We ran DFT (r2SCAN) on CaLiP (P-62m) and found that its density is 2.23 g/cc, its energy relative to competing phases is 7 meV atom⁻¹ and its E_coh is 3.55 eV/atom. When ordered Ta0.5Nb0.5O2 (Pc) is calculated with DFT (r2SCAN), the density is 7.99 g/cc, the energy relative to competing phases is 48 meV atom⁻¹ and the E_coh is 7.12 eV/atom. We ran r²SCAN+rVV10 on CPt3Te (Pc) and found that its density is 13.73 g/cc, its energy relative to competing phases is 77 meV atom⁻¹, its E_coh is 5.79 eV/atom and its electronic DOS g(EF) is 0.63 per eV per atom. When ErNi2ScO5 (P2/c) is calculated with hybrid DFT (HSE06), the density is 6.78 g/cc. We ran DFT (r2SCAN) on O3VY (Pnma) and found that its density is 5.56 g/cc, its energy relative to competing phases is -41 meV atom⁻¹ and its E_coh is 6.77 eV/atom. When AuHfTiO5 (P21/c) is calculated with r²SCAN+U, the density is 8.31 g/cc and the energy relative to competing phases is 43 meV atom⁻¹. We ran r²SCAN+U on Ca4NiO5 (C2/m) and found that its density is 3.89 g/cc. We ran DFT (r2SCAN) on Al4FePd2 (R-3m) and found that its density is 6.03 g/cc, its E_coh is 4.50 eV/atom and its electronic DOS g(EF) is 0.335 per eV per atom. We ran r²SCANh on Nd(CN2)F (P-6m2) and found that its density is 4.61 g/cc. We ran r²SCAN+rVV10 on LaAg3Sb2 (P-6m2) and found that its density is 8.22 g/cc, its energy relative to competing phases is 185 meV atom⁻¹, its E_coh is 3.61 eV/atom and its electronic DOS g(EF) is 0.21 per eV per atom. We ran DFT (r2SCAN) on NbO (Pm-3m) and found that its density is 7.23 g/cc, its E_coh is 6.85 eV/atom and its electronic DOS g(EF) is 0.346 per eV per atom. Experiment gives it a density of 7.3 g/cm³ (X-ray) and a cohesive energy of 7.3 eV per atom (heat of atomization of crystalline solid). We ran DFT (r2SCAN) on Cr2InTi (Fm-3m) and found that its density is 6.62 g/cc, its energy relative to competing phases is 175 meV atom⁻¹, its E_coh is 3.47 eV/atom and its electronic DOS g(EF) is 1.31 per eV per atom. When CuNi3 (I4/mmm) is calculated with DFT (r2SCAN), the density is 9.29 g/cc, the energy relative to competing phases is 41 meV atom⁻¹, the E_coh is 4.42 eV/atom and the electronic DOS g(EF) is 0.84 per eV per atom. We ran DFT (r2SCAN) on O24Ru8Sr7 (P4/mmm) and found that its density is 6.27 g/cc, its energy relative to competing phases is 20 meV atom⁻¹, its E_coh is 5.31 eV/atom and its electronic DOS g(EF) is 0.13 per eV per atom. We ran r²SCAN+U+rVV10 on Cl2FeO (Immm) and found that its density is 3.14 g/cc, its energy relative to competing phases is 322 meV atom⁻¹ and its electronic DOS g(EF) is 0.05 per eV per atom. When Hg4PoS3 (P-43m) is calculated with r²SCAN+rVV10, the density is 8.08 g/cc, the energy relative to competing phases is 79 meV atom⁻¹, the E_coh is 1.94 eV/atom and the electronic DOS g(EF) is 0.01 per eV per atom. When Ga3N4Y (P3m1) is calculated with DFT (r2SCAN), the density is 5.92 g/cc, the energy relative to competing phases is 139 meV atom⁻¹ and the E_coh is 4.81 eV/atom. We ran DFT (r2SCAN) on CuSnTi2 (I4/mcm) and found that its density is 6.75 g/cc, its energy relative to competing phases is 63 meV atom⁻¹, its E_coh is 4.39 eV/atom and its electronic DOS g(EF) is 0.48 per eV per atom. We ran DFT (r2SCAN) on Ga4O5 (Cm) and found that its density is 5.82 g/cc, its energy relative to competing phases is 52 meV atom⁻¹, its E_coh is 4.73 eV/atom and its electronic DOS g(EF) is 0.03 per eV per atom. We ran DFT (r2SCAN) on Mg2NbN3 (Cmme) and found that its density is 3.92 g/cc, its energy relative to competing phases is 58 meV atom⁻¹ and its E_coh is 5.22 eV/atom. We ran r²SCAN+U on Mn2O5Y2 (Pbam) and found that its density is 5.39 g/cc and its energy relative to competing phases is 95 meV atom⁻¹. When NiSi9 (R-3m) is calculated with DFT (r2SCAN), the density is 2.85 g/cc, the energy relative to competing phases is 14 meV atom⁻¹, the E_coh is 4.76 eV/atom and the electronic DOS g(EF) is 0.07 per eV per atom. When LaMo2O7Th (Imma) is calculated with r²SCAN+U, the density is 7.45 g/cc and the energy relative to competing phases is 61 meV atom⁻¹. We ran DFT (r2SCAN) on Al2AuCr (R3m) and found that its density is 7.59 g/cc, its energy relative to competing phases is 18 meV atom⁻¹, its E_coh is 3.87 eV/atom and its electronic DOS g(EF) is 0.25 per eV per atom. When Fe4O12SrV2 (R3m) is calculated with r²SCAN+U, the density is 4.16 g/cc and the energy relative to competing phases is 50 meV atom⁻¹. We ran r²SCAN+rVV10 on CuF5Mg3Sb (Amm2) and found that its density is 3.93 g/cc, its energy relative to competing phases is 306 meV atom⁻¹, its E_coh is 4.33 eV/atom and its electronic DOS g(EF) is 0.04 per eV per atom. When CuIn2O4W (P2/m) is calculated with DFT (r2SCAN), the density is 7.67 g/cc, the energy relative to competing phases is 173 meV atom⁻¹, the E_coh is 4.91 eV/atom and the electronic DOS g(EF) is 0.06 per eV per atom. When Fe2Mn3Ni4O16Si3 (R3m) is calculated with DFT (r2SCAN), the density is 5.09 g/cc, the energy relative to competing phases is 63 meV atom⁻¹ and the E_coh is 5.46 eV/atom. When Lu2NiO5 (Pnma) is calculated with r²SCAN+U, the density is 8.68 g/cc, the energy relative to competing phases is 149 meV atom⁻¹ and the electronic DOS g(EF) is 0.26 per eV per atom. We ran r²SCAN+rVV10 on Ni3P3V (Pbam) and found that its density is 6.15 g/cc, its energy relative to competing phases is -13 meV atom⁻¹, its E_coh is 4.99 eV/atom and its electronic DOS g(EF) is 0.35 per eV per atom. When Hf2Se5 (P21/m) is calculated with DFT (r2SCAN), the density is 6.97 g/cc, the energy relative to competing phases is 3 meV atom⁻¹ and the E_coh is 4.95 eV/atom. We ran r²SCAN+U on BaCrMnO6 (P2_1/c) and found that its density is 4.17 g/cc and its energy relative to competing phases is 72 meV atom⁻¹.